[r2SCAN on a learned potential's geometries] additional O atom in a-TaC, results from individual cells averaged (remark: a learned potential made the glass): mean hop length along the easiest endless path = 1.4 Å
[CCSD(T)//ωB97X-D3(BJ)] gas-phase dissociative attachment (e + NbO(NH₂)₃ → NH₂⁻ + NbO(NH₂)₂) (remark: not checked against measurements; some of this molecule's thresholds have a large triples correction; a structure keeps a stray imaginary mode): 0 K thermochemical threshold energy = 3.30 eV
[detailed balance with unit sticking on r2SCAN+rVV10//rev-vdW-DF2] AlH₂(N(CH₃)₂) surface species on Al-terminated Al₃Ta(110) (remark: the same calculation in rev-vdW-DF2 missed its lab check on binding energies): log10(k_d/s⁻¹) for desorption at 200 °C = -10.2, log10(k_d/s⁻¹) for desorption at 300 °C = -5.3, log10(k_d/s⁻¹) for desorption at 400 °C = -1.8
[harmonic transition-state theory on RPBE//rev-vdW-DF2] CH₂CH* → C₂H₂* + H* on the Sc/Si-terminated ScSi(010) surface (lattice constants c < a < b) (remark: the program warned about an electronic state): base-10 logarithm of the per-site reverse rate constant in s⁻¹ at 300 °C and unit coverages = 3.9
[r2SCAN-D4//ωB97X-D3(BJ)] gas-phase dissociative electron attachment e⁻ + AlMe2(OSiMe3) → AlMe(OSiMe3)⁻ + CH3 (remark: not checked against measurements): 0 K thermochemical threshold energy = 2.28 eV
[harmonic transition-state theory on optB88-vdW//rev-vdW-DF2] reaction RuCp2* → Ru(Cp)* + (Cp)* on Ru(0001) precovered with 10.1 O per nm², slab area 1.59 × 10⁻¹⁴ cm² per cell (remark: the same calculation in rev-vdW-DF2 missed its lab check on clean surfaces' barriers; includes a transfer of charge that depends on the cell, and is probably overstated; DFT didn't follow the whole path; may be too fast, as any rise to the separated fragments isn't counted): log10 of the rate constant of the forward reaction in s⁻¹ at 200 °C = -6.0, log10 of the rate constant of the forward reaction in s⁻¹ at 300 °C = -2.7, log10 of the rate constant of the forward reaction in s⁻¹ at 400 °C = -0.4
[transition-state theory on rev-vdW-DF2//r2SCAN+rVV10] amorphous Si₃N₄ with 4.3 NH₂ and 4.3 NH per 100 Å² of surface, reaction N-H* + Si(nPr)Cl3 → N-Si(nPr)Cl2* + HCl (Si(nPr)Cl3 = trichloro(propyl)silane), 10 Pa gas pressure, 1.16 nm² cell (remark: this method missed its lab check on sticking probabilities; its edge-sharing tetrahedra may be unusually reactive; one patch of a glass that a learned potential made; the slab has a lower form): Arrhenius activation energy of the surface reaction starting from the adsorbed state at 250 °C = 0.52 eV, log k (base 10, k in s⁻¹) for the surface reaction from the adsorbed state at 250 °C = 5.5, lg(k_rev/s⁻¹), T = 250 °C = 8.9, base-10 logarithm of the reactive sticking coefficient, 250 °C = -7.2
[LDA] antiparallel BL PtSe₂ in the AbC AcB → AbC BaC sliding transition, under -4% biaxial strain, stacking listed bottom to top, anions in uppercase (remark: the same calculation in r2SCAN+rVV10 missed its lab check): domain wall width w_shear (FK model) = 2.46 nm
[CCSD(T)//PBE0-D3(BJ)] gas-phase reaction SiHMe3 + HF → SiMe3F + H2 (remark: not checked against measurements; the barrier from the reactants' complex may be much higher): one-step enthalpic barrier at 298 K, measured from the isolated reactants = 126.0 kJ mol⁻¹
[HSE06 + Boltzmann transport with a constant mean free path] SrCu₂As₂ in I4/mmm, crystal structure from r2SCAN (remark: not checked against measurements): transverse orbital magnetoresistance ratio averaged over three axes for field times mean free path of 100 T nm = 0.80 %, transverse orbital magnetoresistance ratio averaged over three axes for field times mean free path of 1000 T nm = 27 %, orbital Δρ/ρ (B ∥ I, three-axis average, Bℓ = 100 T nm) = 0.26 %, orbital Δρ/ρ (B ∥ I, three-axis average, Bℓ = 1000 T nm) = 7.5 %
[r2SCAN] wurtzite ZnO in P63mc, Pd on Zn's site, net spin 2 μB at charge +2 and 3 μB at charge +1 (remark: a lower electronic state was found; one charge would lose its carrier to a band; such energies were too low in their lab check): vertical emission energy for radiative electron capture at charge state +2 = 0.37 eV, vertical photoionisation energy for hole release from charge state +2 = 0.89 eV
[rev-vdW-DF2//r2SCAN+rVV10] pristine Re(0001) surface, etch step HF(g) → F (on 3 Re) + H (on 3 Re) (HF breaking its H-F bond), periodic surface cell, 1.05 nm² in area (remark: not checked against measurements): ΔE_ads before reaction (negative if bound) = -0.22 eV, reaction energy from the separated reactants to the product = -1.20 eV
[harmonic transition-state theory on r2SCAN+rVV10//rev-vdW-DF2] Zn(C₂H₅)₂* + MoF₆* → Zn(C₂H₅)₂F* + MoF₅* on Mo(110) (remark: the same calculation in rev-vdW-DF2 missed its lab check on barriers; an adsorbed state has a lower form, perhaps behind a barrier; the path may rise further; only an estimate, as no saddle converged; further bonds break past the saddle): log10 of the forward rate constant in site⁻¹ s⁻¹ at 200 °C and unit coverages = 12.2, log10 of the forward rate constant in site⁻¹ s⁻¹ at 300 °C and unit coverages = 12.2, log10 of the forward rate constant in site⁻¹ s⁻¹ at 400 °C and unit coverages = 12.2
[scalar-relativistic r2SCAN] pair of neutral Ni and Hg atoms in vacuum, state: lowest found, energy reference: free atoms (remark: not checked against measurements): potential energy of interaction with the atoms 1.4 Å apart = 29.97 eV, potential energy of interaction with the atoms 1.5 Å apart = 18.99 eV, potential energy of interaction with the atoms 1.6 Å apart = 11.90 eV, potential energy of interaction with the atoms 1.8 Å apart = 4.425 eV, potential energy of interaction with the atoms 2 Å apart = 1.198 eV, potential energy of interaction with the atoms 2.2 Å apart = -0.082 eV
[r2SCAN] 4H-silicon carbide, V_C–B_Si center, C at the h site, Si at the k site, total moment 0 μB for q = +1 and 1 μB for q = 0, metastable geometry for q = +1 (remark: such values missed their lab check): structural relaxation energy of the q = +1 state from the atomic positions of the q = 0 state = 0.48 eV, Huang–Rhys factor for lattice relaxation after the charge-state change 0 → +1, evaluated in charge state +1 = 10, effective mode energy in charge state +1, one-dimensional +1/0 configuration coordinate = 40 meV, structural relaxation energy of the q = 0 state from the atomic positions of the q = +1 state = 0.42 eV, Huang–Rhys factor for lattice relaxation after the charge-state change +1 → 0, evaluated in charge state 0 = 9.1, effective mode energy in charge state 0, one-dimensional +1/0 configuration coordinate = 39 meV
[harmonic transition-state theory on RPBE//rev-vdW-DF2] elementary step CH₃OH* + * → CH₂OH* + H* on NbSi₂(101̄2) with Si termination: log10 of the rate constant of the forward reaction in s⁻¹ at 200 °C = 0.2, log10 of the rate constant of the forward reaction in s⁻¹ at 300 °C = 2.3, log10 of the rate constant of the forward reaction in s⁻¹ at 400 °C = 3.9, base-10 logarithm of the per-site reverse rate constant in s⁻¹ at 300 °C and unit coverages = 2.0, log10 of the reaction probability per incident gas molecule at 300 °C = -13.7